DFT results

Formula & Theory & Remark & Activation barrier from the separately adsorbed reactants [eV] \\
\hline
reaction Ru(C2H5)Cp(CO)2* + O* → Ru(cyclo[CCHCHCHCH])(C2H5)(CO)2* + OH* on Ru(10-15) & optB88-vdW//rev-vdW-DF2 & the same calculation in rev-vdW-DF2 missed its lab check & 1.41 \\